Simulation summary

With r2SCAN, we obtain for the (110) surface of Hf3Zn2 in P4/mmm (6.8 Å film) a ⟨dNN⟩ of 2.820 Å, a film thickness t from the outermost nuclear positions of 4.859 Å and a min. internuclear distance of 2.710 Å.

With r2SCAN, we obtain for a (10-10) slab of rhombohedral Au6SrSi in #166 (9.7 Å thin film) a ⟨dNN⟩ of 2.574 Å, a film thickness t from the outermost nuclear positions of 8.633 Å and a min. internuclear distance of 2.419 Å.

Calculations on the (11-20) surface of PbSnO3 in R-3c (11.6 Å film) with HSE06 yield a ⟨dNN⟩ of 2.109 Å, a film thickness t from the outermost nuclear positions of 10.78 Å and a min. internuclear distance of 1.948 Å.

With r2SCAN, we obtain for a (11-20) slab of hexagonal Hg2Ca in #191 (7.3 Å thin film) a ⟨dNN⟩ of 3.055 Å, a film thickness t from the outermost nuclear positions of 5.392 Å and a min. internuclear distance of 2.937 Å.

With r2SCAN, we obtain for a (001) slab of monoclinic GaFeSc4 in #15 (10.6 Å thin film) a ⟨dNN⟩ of 2.541 Å, a film thickness t from the outermost nuclear positions of 10.01 Å and a min. internuclear distance of 2.344 Å.

With r2SCAN, we obtain for the (10-10) surface of HfAu2Al in P63/mmc (3.8 Å film) a ⟨dNN⟩ of 2.682 Å, a film thickness t from the outermost nuclear positions of 3.109 Å and a min. internuclear distance of 2.655 Å.

With HSE06, we obtain for a (010) slab of monoclinic HgAg2SiSe3Te in #8 (4.2 Å thin film) a ⟨dNN⟩ of 2.445 Å, a film thickness t from the outermost nuclear positions of 3.736 Å and a min. internuclear distance of 2.292 Å.

With HSE06, we obtain for a (110) slab of tetragonal InBN2 in #122 (4.8 Å thin film) a ⟨dNN⟩ of 1.645 Å, a film thickness t from the outermost nuclear positions of 3.701 Å and a min. internuclear distance of 1.457 Å.